Compound; Space group; Method; Remark; Result; lab value
Cu5AgSn2; Pmm2, no. 25; MACE-MPA-0 (machine-learned potential); -; "GH 28.24 GPa; polycrystalline Young's modulus (Hill) 77.02 GPa"; -
cristobalite-type germanium dioxide; P41212, no. 92; PBE; -; "GH 23.92 GPa; polycrystalline Young's modulus (Hill) 51.10 GPa; second-order elastic constant C11 46.41 GPa; second-order elastic constant C12 2.65 GPa; second-order elastic constant C13 9.77 GPa; second-order elastic constant C33 40.27 GPa"; GeO2 (amorphous, vitreous): shear modulus = 18.9 GPa (77 K), Young's modulus = 43.3 GPa (298 K)
L12 MnZn3; -; SevenNet-l3i5 (machine-learned potential); not the ground state; "GH 24.90 GPa; polycrystalline Young's modulus (Hill) 69.02 GPa; second-order elastic constant C11 115.1 GPa; second-order elastic constant C12 93.42 GPa; second-order elastic constant C44 43.04 GPa; Poisson's ratio (Hill) 0.386"; -
RbI3; I4/mmm; PET-MAD-S 1.6 (machine-learned potential); -; "GH 4.23 GPa; polycrystalline Young's modulus (Hill) 11.38 GPa; second-order elastic constant C11 36.58 GPa; second-order elastic constant C12 27.47 GPa; second-order elastic constant C13 2.32 GPa; second-order elastic constant C33 9.50 GPa"; -